DFT results

According to LDA, nickel has a bulk modulus of 260 GPa. Experiment gives it a bulk modulus of 180 GPa (fcc, approximate value). At the SevenNet-l3i5+D3(BJ) (machine-learned potential) level, rhombohedral AlIn2ScO6 (R3) shows a bulk modulus of 172 GPa. At the LDA level, rhombohedral magnesium dibromide (R-3m) shows a bulk modulus of 25 GPa. According to r²SCAN, tetragonal ThSbTe (P4/nmm) has a bulk modulus of 73 GPa. According to r²SCAN, ScAlSi2O7 (C2) has a bulk modulus of 182 GPa. At the PET-OMat-S (machine-learned potential) level, orthorhombic GaIn2AsSb2 (Imm2) shows a bulk modulus of 42 GPa. According to MACE-MPA-0 (machine-learned potential), rhombohedral GaCdNi4Mn2 (R-3m) has a bulk modulus of 137 GPa. At the MACE-MPA-0 (machine-learned potential) level, CuNi7 (Fm-3m) shows a bulk modulus of 200 GPa. At the PBE level, low cristobalite (silicon(IV) oxide) shows a bulk modulus of 15 GPa. As measured, it has a bulk modulus of 16.4 GPa (α-cristobalite, 298 K, adiabatic). At the PBEsol level, PtAu (R-3m) shows a bulk modulus of 229 GPa. According to SevenNet-0 (machine-learned potential), monoclinic PtCoTi2Si2 (P21/m) has a bulk modulus of 180 GPa. At the r²SCAN level, CdZnTe2 (P3m1) shows a bulk modulus of 44 GPa.